DFT results

formula; system; functional; on-site force constant (stiffest axis, with all other atoms held) [eV/Å²]; on-site force constant (middle axis, with all other atoms held) [eV/Å²]; on-site force constant (softest axis, with all other atoms held) [eV/Å²]
monoclinic HfO2; interstitial hydrogen adjacent to fluorine incorporated on the oxygen sublattice, charge 0, at a 3-fold site of O, C1 symmetry, atom: the defect's F, with 1 H, 3 Hf and 5 O as neighbours; DFT-r2SCAN; 14.4; 8.46; 5.62